r2SCAN predicts that K2U7O22 (No. 55) has a nearest neighbours (U–O) of 1.77 Å and a nearest neighbours (K–O) of 2.77 Å.

r2SCAN+rVV10 gives C9H25IN3NaO (No. 12) a nearest neighbours (O–H) of 0.98 Å, a nearest neighbours (C–H) of 1.09 Å, a nearest neighbours (C–N) of 1.46 Å, a nearest neighbours (Na–O) of 2.33 Å and a nearest neighbours (H–I) of 2.50 Å.

r2SCAN gives Ta2BC (Cmcm) a nearest neighbours (B–B) of 1.85 Å and a nearest neighbours (Ta–C) of 2.12 Å.

r2SCAN gives BaGaAlH2 (No. 156) a nearest neighbours (Ga–H) of 1.67 Å, a nearest neighbours (Al–H) of 1.69 Å and a nearest neighbours (Ba–H) of 2.71 Å.

r2SCAN gives Ni2Pt (No. 42) a nearest neighbours (Ni–Ni) of 2.43 Å and a nearest neighbours (Ni–Pt) of 2.51 Å.

r2SCAN predicts that Ba5Mg4Ag (P4/mmm) has a nearest neighbours (Ba–Ag) of 3.61 Å and a nearest neighbours (Ba–Mg) of 3.76 Å.

r2SCAN predicts that Ni6CuSb (P-6m2) has a nearest neighbours (Ni–Ni) of 2.44 Å, a nearest neighbours (Ni–Cu) of 2.53 Å and a nearest neighbours (Ni–Sb) of 2.56 Å.

r2SCAN predicts that CoPaUS4 (No. 2) has a nearest neighbours (Co–S) of 2.24 Å, a nearest neighbours (Pa–S) of 2.71 Å and a nearest neighbours (U–S) of 2.76 Å.

r2SCAN+U gives MnTiF6 (manganese hexafluorotitanate) (No. 148) a nearest neighbours (Ti–F) of 1.88 Å and a nearest neighbours (Mn–F) of 2.10 Å.

r2SCAN gives YAg2SbSe4 (No. 10) a nearest neighbours (Ag–Se) of 2.87 Å, a nearest neighbours (Y–Se) of 2.87 Å and a nearest neighbours (Sb–Se) of 2.88 Å.

r2SCAN predicts that Bi2(O2)F6 (No. 14) has a nearest neighbours (O–O) of 1.20 Å and a nearest neighbours (Bi–F) of 2.15 Å.

r2SCAN gives Ba2Cu4InGe3 (P-4m2) a nearest neighbours (Cu–Ge) of 2.53 Å, a nearest neighbours (Cu–In) of 2.65 Å and a nearest neighbours (Ba–Cu) of 3.36 Å.